Calculations on the (10-10) surface of hexagonal ThSe2 (P-62m) with DFT-r2SCAN yield an ionisation energy of 6.39 eV.
With r2SCAN+rVV10, we obtain for the (100) surface of LiAuTe (F-43m) an ionisation energy of 4.38 eV.
With r2SCAN+D4, we obtain for the (0001) surface of Sb2SeBr (R-3m) an ionisation energy of 4.69 eV.
With DFT-r2SCAN, we obtain for the (001) surface of triclinic AgHg2Si2F13 (P-1) an ionisation energy of 7.90 eV.
With DFT-r2SCAN, we obtain for the (110) surface of Sr2Os2O7 (Fd-3m) an ionisation energy of 4.61 eV.
With r2SCAN+rVV10, we obtain for the (001) surface of tetragonal CsFeTe2 (I-4m2) an ionisation energy of 1.59 eV.
Calculations on the (22-1) surface of monoclinic Na(H2S)(SeH) (C2/m) with r2SCAN+rVV10 yield an ionisation energy of 5.71 eV.
Calculations on the (001) surface of monoclinic MgHfO2(OH)2 (P2_1/c) with r2SCAN+rVV10 yield an ionisation energy of 6.64 eV.
Calculations on the (110) surface of tetragonal Si3N4 (I-42m) with DFT-r2SCAN yield an ionisation energy of 7.52 eV.
Calculations on the (11-20) surface of β-quartz SiO2 with DFT-r2SCAN yield an ionisation energy of 8.13 eV. In the lab, SiO2 (amorphous) shows an ionisation energy of 9.4 eV.
With DFT-r2SCAN, we obtain for the (101) surface of orthorhombic Rb2TlBi2F10 (Pmmm) an ionisation energy of 6.95 eV.
Calculations on the (100) surface of Na2Zn2O3 (P41212) with DFT-r2SCAN yield an ionisation energy of 4.42 eV.
With r2SCAN+U, we obtain for the (01-18) surface of rhombohedral Sr2CrOsO6 (R-3) an ionisation energy of 4.44 eV.
With DFT-r2SCAN, we obtain for the (110) surface of tetragonal RbLi(NO3)2 (I-42d) an ionisation energy of 6.61 eV.
Calculations on the (01-12) surface of rhombohedral Sc2O3 (R-3c) with DFT-r2SCAN yield an ionisation energy of 5.59 eV.
With DFT-r2SCAN, we obtain for the (100) surface of PbAl2O4 (Ama2) an ionisation energy of 6.42 eV.
Calculations on the (100) surface of Mg3MoN4 (C2) with DFT-r2SCAN yield an ionisation energy of 4.80 eV.
Calculations on the (100) surface of tetragonal GeSiS4 (I-4) with DFT-r2SCAN yield an ionisation energy of 6.31 eV.
With DFT-r2SCAN, we obtain for the (100) surface of As2Se3 (C2/m) an ionisation energy of 5.27 eV.
With DFT-r2SCAN, we obtain for the (0001) surface of Rb2BaTe2O8 (R-3m) an ionisation energy of 5.72 eV.
Calculations on the (111) surface of BiInSe2 (C2/m) with r2SCAN+rVV10 yield an ionisation energy of 4.80 eV.
With DFT-r2SCAN, we obtain for the (100) surface of orthorhombic SrCaSi (Pnma) an ionisation energy of 2.23 eV.
With DFT-r2SCAN, we obtain for the (100) surface of orthorhombic P3O7 (Pnma) an ionisation energy of 7.57 eV.
Calculations on the (001) surface of monoclinic Bi3AsTe3 (P2_1/m) with r2SCAN+D4 yield an ionisation energy of 5.28 eV.